We ran r²SCAN+rVV10 on a surface O atom (bonded to Si, and to Si of the adsorbate; 0.1 Å above the adsorbate-free surface's top heavy atom) beside the adsorbed product of the step O-SiH2(NEt2)* → O-SiH2(NHEt)* + CH2=CH2 (earlier: SiH2(NEt2)2 binds at O-H and loses NEt2 as HNEt2) on α-cristobalite SiO2(101) surface with 4.9 single silanol groups per nm² (adsorbed at a surface density of 0.61 × 10¹⁴ per cm²) (remark: the product may have lower forms) and found that its d_O-Si is 1.60 Å and its distance from surface O to the bonded Si atom of the adsorbate is 1.62 Å.